First-principles data

1. monoclinic CsYC2O6 in C2/c, no. 15: r²SCAN field gradient Vzz (Cs) -3.98 ×10²¹ V/m², field gradient's asymmetry (Cs) 0.42, quadrupole coupling size (Cs) 0.330 MHz, highest NQR line (Cs) 0.069 MHz, field gradient Vzz (Y) -7.57 ×10²¹ V/m², field gradient's asymmetry (Y) 0.44
2. Y2CoRhB2N2 in P-4m2: r²SCAN field gradient Vzz (N) 0.18 ×10²¹ V/m², field gradient's asymmetry (N) 0.88, quadrupole coupling size (N) 0.091 MHz, highest NQR line (N) 0.089 MHz
3. orthorhombic Nb2CoLaN4 in Cmcm, no. 63: r²SCAN field gradient Vzz (La) -12.1 ×10²¹ V/m², field gradient's asymmetry (La) 0.60, quadrupole coupling size (La) 60.3 MHz, highest NQR line (La) 12.4 MHz, field gradient Vzz (Co) 3.58 ×10²¹ V/m², field gradient's asymmetry (Co) 0.77
4. Ba6AsTe2At3 in C2/m: r2SCAN+rVV10 field gradient Vzz (As) 1.90 ×10²¹ V/m², field gradient's asymmetry (As) 0.19, quadrupole coupling size (As) 14.3 MHz, highest NQR line (As) 7.20 MHz, field gradient Vzz (Te) 2.29 ×10²¹ V/m², field gradient's asymmetry (Te) 0.05
5. monoclinic CuAg5S3 in C2/m, no. 12: r²SCAN field gradient Vzz (Cu) 7.65 ×10²¹ V/m², field gradient's asymmetry (Cu) 0.03, quadrupole coupling size (Cu) 40.7 MHz, highest NQR line (Cu) 20.4 MHz
6. KCu2CrCl8 in P-1: r2SCAN+U+rVV10 field gradient Vzz (K) -1.40 ×10²¹ V/m², field gradient's asymmetry (K) 0.96, quadrupole coupling size (K) 2.05 MHz, highest NQR line (K) 1.17 MHz, field gradient Vzz (Cu) -15.8 ×10²¹ V/m², field gradient's asymmetry (Cu) 0.02
7. orthorhombic ZnCoY in Pnma, no. 62: r²SCAN field gradient Vzz (Y) 2.72 ×10²¹ V/m², field gradient's asymmetry (Y) 0.03, field gradient Vzz (Co) -1.09 ×10²¹ V/m², field gradient's asymmetry (Co) 0.95, quadrupole coupling size (Co) 11.1 MHz, highest NQR line (Co) 2.14 MHz
8. tetragonal Cu2RuTa in I4/mmm, no. 139: r²SCAN field gradient Vzz (Ta) 4.08 ×10²¹ V/m², field gradient's asymmetry (Ta) 0.00, quadrupole coupling size (Ta) 313 MHz, highest NQR line (Ta) 67.0 MHz, field gradient Vzz (Ru) -12.3 ×10²¹ V/m², field gradient's asymmetry (Ru) 0.00
9. hexagonal V6YGe6 in P6/mmm, no. 191: r²SCAN field gradient Vzz (Y) -2.23 ×10²¹ V/m², field gradient's asymmetry (Y) 0.00, field gradient Vzz (V) -5.56 ×10²¹ V/m², field gradient's asymmetry (V) 0.79, quadrupole coupling size (V) 6.99 MHz, highest NQR line (V) 1.40 MHz
10. orthorhombic SnTh3C in Cmcm, no. 63: r²SCAN field gradient Vzz (Sn) -6.29 ×10²¹ V/m², field gradient's asymmetry (Sn) 0.24, field gradient Vzz (C) -0.44 ×10²¹ V/m², field gradient's asymmetry (C) 0.78
11. trigonal YH2Br in P-3m1, no. 164: r2SCAN+rVV10 field gradient Vzz (Y) 2.99 ×10²¹ V/m², field gradient's asymmetry (Y) 0.00, field gradient Vzz (Br) 4.25 ×10²¹ V/m², field gradient's asymmetry (Br) 0.00, quadrupole coupling size (Br) 31.7 MHz, highest NQR line (Br) 15.9 MHz
12. BaLaMg2Sn2 in P-3m1: r²SCAN field gradient Vzz (Ba) -4.09 ×10²¹ V/m², field gradient's asymmetry (Ba) 0.00, quadrupole coupling size (Ba) 23.4 MHz, highest NQR line (Ba) 11.7 MHz, field gradient Vzz (La) 0.29 ×10²¹ V/m², field gradient's asymmetry (La) 0.00